Zn2BeMgTe4 (P3m1, no. 156), substitutional Sb impurity at the Zn site (site 1 of 2), 1 in 8 | DFT-r2SCAN | net spin moment of the cell: 1 μB | largest spin moment on one atom: 0.369 μB
(001)-oriented TaAsTe surface (Immm, no. 71), 12.9 Å film | DFT-PBEsol | calculated band gap: 0.0 eV
(010)-oriented LaSbP2 surface (Cm, no. 8), 4.0 Å film | DFT-PBEsol (remark: doubtful: the cells may differ in a second way, such as a distortion that only some of them made, so their differences needn't come from the stated change) | surface energy: 0.7 J/m²
Ti2NbCo6Pt3 (Pm), Ni substituting for Pt (next to 8 Co, 2 Nb and 2 Ti), 1 in 6 | r2SCAN+rVV10 | density of states within about 0.4 eV of the Fermi level: 0.497 states/eV per atom | spin polarisation near the Fermi level: -77.87 % | net spin moment of the cell: 9.13 μB | largest spin moment on one atom: 1.416 μB
(001)-oriented Ni6CoHf2 surface (C2/m, no. 12), 11.9 Å film | DFT-r2SCAN | mean distance to the nearest neighbour: 2.444 Å | distance between the film's outermost nuclei: 10.05 Å | shortest distance between two atoms: 2.322 Å
SnAl3Sr2 (R-3m, no. 166), substitutional Na impurity at the Sr site, 1 in 8 | DFT-HSE06 (remark: doubtful: it includes the strain energy of another functional's geometry) | substitution energy: 1.0 eV
W7Nb (P4/mmm, no. 123), substitutional Hf impurity at the Nb site, 1 in 4 | DFT-HSE06 | substitution energy: 0.6 eV
2H-metallic silver, substitutional Pd dopant, 1 in 36 | DFT-r2SCAN | lattice constant a: 2.898 Å | lattice constant c: 4.751 Å | mean distance from the doped site to its 12 nearest neighbours: 2.885 Å | change in volume per atom: -0.442 %
(100)-oriented PbFCl-type BaFI surface, 6.9 Å film | DFT-PBEsol | mean distance to the nearest neighbour: 2.888 Å | distance between the film's outermost nuclei: 4.952 Å | shortest distance between two atoms: 2.533 Å
Bi6Ga5In (C2/m, no. 12) | DFT-PBEsol | calculated band gap: 0.0 eV
vanadium disilicide (VSi2) (I4/mmm, no. 139), substitutional Pb impurity at the Si site, 1 in 18 | vdW-DF3-opt2 (remark: doubtful: it includes the strain energy of another functional's geometry) | substitution energy: 3.4 eV
(100)-oriented Tl2PdBr2Cl4 surface (I4/mmm, no. 139), 6.9 Å film | DFT-PBEsol | surface energy: 0.1 J/m²
Co3ZrHf2 (P4/mmm, no. 123), substitutional Ir impurity at the Co site (14-fold site), 1 in 12 | DFT-PBEsol | density of states within about 0.4 eV of the Fermi level: 0.942 states/eV per atom | spin polarisation near the Fermi level: -3.99 % | net spin moment of the cell: 6.98 μB | largest spin moment on one atom: 0.961 μB
HfGeSe (P4/nmm, no. 129), substitutional Cl impurity at the Se site, 1 in 16 | DFT-PBEsol (remark: doubtful) | substitution energy: 0.6 eV
AgAu5Sc6 (Cmmm, no. 65) | r2SCAN+SOC (remark: doubtful: it includes the strain energy of another functional's geometry) | formation energy: -0.8 eV per atom
(100)-oriented Mo2Sb3 surface (C2/m, no. 12), 5.9 Å film | DFT-PBEsol | surface energy: 0.7 J/m²
SnPbMg2Se4 (Pmm2, no. 25), neutral Se vacancy (site 1 of 4), 32-atom cell | PBE0-1/3 | calculated widest gap near the Fermi level: 1.630 eV | calculated gap between filled and empty levels: 1.630 eV
(11-20)-oriented PrKS2 surface (R-3m, no. 166), 4.1 Å film | DFT-r2SCAN | ionization potential: 4.2 eV
W2NaRb3O8 (P-3m1, no. 164), substitutional Ta impurity at the W site, 1 in 6 | vdW-DF-cx | net spin moment of the cell: 1 μB | largest spin moment on one atom: 0.390 μB
RuPb2 (I4/mcm) | SevenNet-l3i5 (machine-learned potential) | formation energy: 0.2 eV per atom
Ga4GeSb2Te (I-42m, no. 121), substitutional Bi impurity at the Sb site, 1 in 10 | r2SCAN+rVV10 | substitution energy: 0.5 eV
(110)-oriented NbK3Se2Te2 surface (Fmm2, no. 42), 8.1 Å film | DFT-HSE06 | calculated band gap: 2.3 eV
TiSnSe4 (C2/m), sheet, 4 layers | HSE12 | work function: 6.2 eV
CuNiCaSi2 (I-4m2, no. 119), neutral Ca vacancy, 25-atom cell | DFT (LDA) | density of states within about 0.4 eV of the Fermi level: 0.507 states/eV per atom